We ran HSE06 ΔSCF on r²SCAN geometries on an In atom (neighbours O at 2.08, 2.15, 2.17, 2.22, 2.31 and 2.32 Å; nearest metal Zn at 3.23 Å; 2.85 Å from the defect) at interstitial H (charge +1; as a hydroxyl; nearest metals Zn at 2.6 Å, In at 2.7 Å, In at 2.8 Å, Ga at 3.2 Å and Ga at 3.2 Å) in amorphous InGaZnO4 of low density (5.53 g/cm³) (remark: not checked against measurements; a learned potential made the glass; includes a lasting rearrangement of the glass; without the cell's charged background, about 0.2 eV higher per unit of positive charge) and found that its indium 3d core-level binding energy minus its mean value in the film without defects is 0.04 eV.

We ran r²SCAN on r²SCAN+rVV10 geometries on the adsorbed product of the step Zn-O-H* + HfCl4 → Zn-O-HfCl3* + HCl (earlier: ZnMe2 binds at O-H and loses Me as CH4, then H2O replaces the grafted group's Me with OH, releasing CH4) on (101) surface of α-cristobalite SiO$_{2}$ with a single-silanol density of 4.9 nm⁻² (adsorbate coverage of 0.61 per nm²) (remark: the product may have lower forms) and found that its adsorbate-induced VL shift vs. the surface before adsorption is 0.16 eV.

We ran r²SCAN+rVV10 on Cu adatom on Cu(1 ML)/Ru(0001), pseudomorphic (remark: this method missed its lab check on metal adatoms; the added element's arrangement is assumed) and found that its ΔE$_{ads}$ from the free atom (negative = exothermic) is -3.252 eV.

We ran r²SCAN ΔSCF on r²SCAN+rVV10 geometries on a C atom (in C13H17HfO; bonded to H, 2 C and Hf; one of 8 alike) of the adsorbed product of the step O-H* + Hf(MeCp)2Me(OMe) → O-Hf(MeCp)2(OMe)* + CH4 on hydroxylated m-HfO$_{2}$($\bar{1}$11) with terminal and bridging OH coverages of 2.3 and 2.3 nm⁻² (adsorbate coverage of 0.76 per nm²) (remark: not checked against measurements; the product may have lower forms) and found that its core-level C 1s binding-energy shift (relative to C bonded to H, 2 C and Hf in gaseous Hf(MeCp)2Me(OMe), 1.42, 1.42 and 2.50 Å from its heavy neighbours) is -0.04 eV, its initial-state part of the C 1s shift (relative to C bonded to H, 2 C and Hf in gaseous Hf(MeCp)2Me(OMe), 1.42, 1.42 and 2.50 Å from its heavy neighbours) is 0.85 eV and its final-state (screening) part of the C 1s shift (relative to C bonded to H, 2 C and Hf in gaseous Hf(MeCp)2Me(OMe), 1.42, 1.42 and 2.50 Å from its heavy neighbours) is -0.89 eV.